Ga3NPSb (space group P3m1) was studied in PBEsol, where its volume equals 19.5 Å³ per atom.
Within BEEF-vdW, Ga₂Al₂P₃Sb (space group No. 5) (at a pressure of 6 GPa) is found to have a volume of 21.4 Å³ per atom.